With RPBE on rescaled r2SCAN geometries, we obtain for N trapped at a vacancy in Au in Fm$\bar{3}$m, cubic (N neighboring 3 Au, incl. vacancy formation, μ_N from NH$_3$ with H$_2$ as product) (remark: not checked against measurements) an E$_{sol}$ (no ZPE) of 5.07 eV and an energy of solution corrected for zero-point vibrations using r2SCAN frequencies of 4.63 eV.